Computed values

Formula & Symmetry & Theory & Average electron effective mass [mₑ] \\
\hline
C7H5P & Pc & r²SCAN+D3(BJ) & 2.16 \\